DFT results

Task: estimate the hybrid DFT (HSE06) result for BaAg2As2 in I4/mmm (+1.6% uniaxial deformation along [001]).
Answer: density of states within about 0.2 eV of the Fermi level 0.256 states/eV per atom

Task: estimate the vdW-DF result for TiMnSe4 in P2/m.
Answer: density of states within about 0.2 eV of the Fermi level 0.361 states/eV per atom, spin polarisation near the Fermi level -18.18 % and largest spin moment on one atom 2.775 μB

Task: estimate the r2SCAN+rVV10 result for Au2Cu3NiIn2 in Amm2.
Answer: density of states within about 0.2 eV of the Fermi level 0.349 states/eV per atom

Task: estimate the OFR2 result for IrSn in Pm-3m.
Answer: density of states within about 0.2 eV of the Fermi level 1.044 states/eV per atom, mean Fermi velocity 3.993 10⁵ m/s and energy relative to the P63/mmc structure 374.0 meV/atom

Task: estimate the DFT (PBEsol) result for PbSnGePAs in P1 (on the lattice of CdSnGePAs).
Answer: density of states within about 0.2 eV of the Fermi level 0.382 states/eV per atom

Q: What does DFT (PBEsol) give for Fe3Ir in P4/mmm?
A: The density of states within about 0.2 eV of the Fermi level is 0.762 states/eV per atom, the mean Fermi velocity is 3.130 10⁵ m/s, the spin polarisation near the Fermi level is 0.00 %, the shear modulus (Hill average) is 101.8 GPa, the Young's modulus (Hill average) is 265.6 GPa and the elastic constant C11 is 397.0 GPa.

Task: estimate the DFT (r2SCAN) result for Ti2Mo2AgCu3 in P4mm.
Answer: density of states within about 0.2 eV of the Fermi level 0.983 states/eV per atom

Q: What does MS-PBEl give for V2GaSi in P63/mmc (on the lattice of Ta2GaSi)?
A: The density of states within about 0.2 eV of the Fermi level is 1.029 states/eV per atom.

Q: What does vdW-DF3-opt1 give for IrPd2NiSi4 in Pm?
A: The density of states within about 0.2 eV of the Fermi level is 0.243 states/eV per atom.

Task: estimate the SCAN result for ScPdGa in P-62m.
Answer: density of states within about 0.2 eV of the Fermi level 0.580 states/eV per atom

Q: What does DFT (PBEsol) give for MnIn2AlO6 in R3?
A: The density of states within about 0.2 eV of the Fermi level is 0.377 states/eV per atom, the spin polarisation near the Fermi level is 99.99 % and the largest spin moment on one atom is 3.245 μB.

Q: What does DFT (PBEsol) give for ZnNi5 in R32?
A: The density of states within about 0.2 eV of the Fermi level is 1.614 states/eV per atom, the spin polarisation near the Fermi level is -68.84 %, the largest spin moment on one atom is 0.435 μB and the energy relative to the Cmmm structure is 26.69 meV/atom.